Calculated properties

amorphous form of InGaZnO4, In atom (bonded to 6 O; 2.61 Å from the defect) at interstitial H (charge +1; as a hydroxyl; nearest metals Zn at 2.3 Å, In at 2.5 Å, In at 2.6 Å, Ga at 2.8 Å and Zn at 3.0 Å); LAK on r2SCAN geometries (remark: such values missed their lab check, which had only other elements; a learned potential made the glass); quadrupole coupling C_Q of ¹¹⁵In: 126 MHz